r2SCAN+rVV10 predicts that I4/mcm CuAl2 (101) on top of Fm-3m BaS (100) (remark: this method failed a lab check: work of separation) has a work of separation of 0.74 J/m².

r2SCAN+rVV10 with HSE06 band edges predicts that a film of P3_121 IrGe4 (0001) on C2/m HgCdO2 (100) (remark: this method failed a lab check: a barrier's change between two metals on one substrate) has an n-type Schottky barrier of 0.41 eV and a p-type Schottky barrier of 1.44 eV.

r2SCAN+rVV10 with HSE06 band edges predicts that P63/mmc Na3Sb(10-11) on P-3m1 SrMg2As2(10-11) has a valence band step from SrMg2As2 to Na3Sb of 0.33 eV and a conduction band step from SrMg2As2 to Na3Sb of -0.64 eV.

r2SCAN+rVV10 predicts that P6_3/mmc Zr2N2S (0001) on top of F-43m LiZnN (110) has a work of separation of 1.47 J/m², a minimum atom–atom distance between film and substrate of 1.94 angstrom and an interface dipole of 1.94 eV.

r2SCAN+rVV10 with HSE06 band edges gives the 2D heterostructure SnS/WSTe (remark: this method failed a lab check: barrier for holes) a valence band step from SnS to WSTe of 0.415 eV.

r2SCAN+rVV10 with HSE06 band edges gives Pnma SrSnO3 (010) on Pm-3m SrTiO3 (100) (remark: this method missed its lab check) a valence band step from SrTiO3 to SrSnO3 of -0.50 eV and a conduction band step from SrTiO3 to SrSnO3 of -0.26 eV.

r²SCAN gives an a-SiO2/largely crystalline HfO2 stack with a dipole layer of 50% Ce/50% In oxide (remark: a learned potential made the glass) a threshold voltage shift of -0.339 V, an added thickness of 2.677 angstrom and an energy difference ΔE per cation relative to the parent oxide crystal of 0.517 eV.

HSE predicts that H interstitial at the PtSi/Si0.5Ge0.5 interface with PtSi(110) ∥ Si0.5Ge0.5(111) (1.25×10¹⁴ atoms/cm²) (remark: another sort of site lies lower; an idealized interface; the same calculation in r2SCAN failed its lab check) has an interstitial site energy in the bulk-like region of Si0.5Ge0.5, referenced to the main interfacial site of 1.65 eV, a relative energy of the interface interstitial (main interface site as zero) of 0.00 eV and an interstitial site energy in the bulk-like region of PtSi, referenced to the main interfacial site of 1.58 eV.

r2SCAN+rVV10 gives Al(111) on Al2O3(11−20) (corundum structure) (remark: this method failed a lab check: a work of adhesion's change between two substrates) a work of separation of 1.07 J/m², a work of adhesion (limited to the metal's work of cohesion) of 1.07 J/m² and a Young's contact angle of 88 deg. In the lab, Al on Al2O3 (α) shows a work of adhesion of 0.9 J/m² (single crystal, liquid metal, approximate value).

r2SCAN+rVV10 gives I4/mmm Ba2ZrO4(001) on P63/mmc YSF(10-10) a work of separation of 0.66 J/m², a minimum atom–atom distance between film and substrate of 2.12 angstrom and an interface dipole of -1.90 eV.

HSE06+SOC gives the junction between CdS0.5Se0.25Te0.25 and CdxMg1−xSe (x = 0.9375) on ZnTe(001) a conduction band step from CdS0.5Se0.25Te0.25 to Cd0.9375Mg0.0625Se of -0.084 eV, a valence band step from Cd0.9375Mg0.0625Se to CdS0.5Se0.25Te0.25 of 0.197 eV, a computed band gap of CdS0.5Se0.25Te0.25 of 1.385 eV and a computed band gap of Cd0.9375Mg0.0625Se of 1.499 eV.

r2SCAN with HSE06 band edges gives Au on ZnO(10-10) (remark: this method failed its lab check) an n-type Schottky barrier of 0.72 eV and a p-type Schottky barrier of 1.78 eV. In the lab, Au on ZnO shows a Schottky barrier for electrons of 0.65 eV (300 K, n-type, highest reported value).